Simulation summary

| crystal | case | functional | remark | segregation energy from the same sort of site in bulk TiSi2 (negative if bound) at the most stable site [eV] |
|---|---|---|---|---|
| substitutional Ru on Ti sites at the (011) twin boundary in C54 TiSi2 | 0.88 solute atoms per nm², axes named a < b < c | DFT (PBEsol) | not checked against measurements; the solute's site lies off the boundary plane | 0.09 |